Calculated properties

At the PBEsol level, BaCaZnBiAs (Cmc2_1, No. 36) shows a maximum zone-centre vibrational frequency of the computational cell of 214.5 cm^-1.

At the PBEsol level, LuSc3O6 (R-3, No. 148) shows a calculated lowest direct bandgap of 3.966 eV.

At the r2SCAN level, ScZrF6 (Fm-3m, No. 225) shows a mean density of states in a window of roughly ±0.2 eV centred on EF of 0.616 states/eV per atom.

At the r2SCAN level, CaLaAsTe (R3m) shows a me* of 0.37 m0.

At the PBEsol level, Y2In2GaN5 (R-3m, No. 166) shows a calculated band-gap energy of 1.23 eV.

At the r2SCAN+SOC level, CrHfAs2 (P-3m1) (+2% biaxial strain in the (0001) plane, other dimensions held) shows a mean density of states in a window of roughly ±0.4 eV centred on EF of 0.458 states/eV per atom, a maximum spin magnetic moment on a single atom of 3.340 μ_B and a magnitude of the largest atomic orbital magnetic moment of 0.017 μ_B.

At the HSE06 level, Na4AgI5 (Immm, No. 71) shows a calculated band-gap energy of 3.46 eV.

According to PBEsol, BaTl2Te4 (Cccm, No. 66) has a mean density of states in a window of roughly ±0.4 eV centred on EF of 0.160 states/eV per atom.

According to vdW-DF-C09, WMnNiAl (F-43m, No. 216) has a mean density of states in a window of roughly ±0.2 eV centred on EF of 1.162 states/eV per atom and a mean Fermi speed of 2.500 10⁵ m/s.

According to PBEsol, Fr2Au6SeS3 (Cm) has a hole effective mass (harmonic mean over directions) of 0.459 m0, a G_Hill of 5.23 GPa, a Young's modulus (Voigt–Reuss–Hill average) of 13.65 GPa, a maximum zone-centre vibrational frequency of the computational cell of 338.6 cm^-1, an energy of mixing ΔE_mix (reference states: FrAu3Se2 and FrAu3S2, both in space group P-3m1) of 0.737 meV atom⁻¹ and a VRH Poisson's ratio of 0.305.

At the evGW@r2SCAN level, silicon carbide (Pnnm, No. 58) shows a calculated band-gap energy of 1.10 eV. In experiments on SiC (2H, P63mc), the band gap is 3.3 eV (298 K, indirect, approximate).

According to PBEsol, Ga2AlPAs2 (I-4m2, No. 119) (biaxially strained by +0.8% in the (001) plane) has a mean atomic volume of 22.1 Å3/atom.

At the HSE06 level, IrCu3 (P-6m2, No. 187) shows an enthalpy of formation of 0.08 eV/atom.

At the HSE06 level, MgZnSeTe (I2_12_12_1, No. 24) (pressure: 8 GPa) (remark: without LO-TO splitting) shows a maximum zone-center phonon frequency (no LO-TO splitting) of 334 cm^-1.

At the SOGGA level, MgZnSe2 (P-4m2, No. 115) (pressure: 4 GPa) shows a mean atomic volume of 22.6 Å3/atom.

According to PBEsol, LaYSbSe (P2/m, No. 10) has a longitudinal wave speed cL in a polycrystal of 4.340 km s⁻¹, a transverse acoustic velocity vT in polycrystalline form of 2.434 km s⁻¹ and a θD^el of 264.8 K.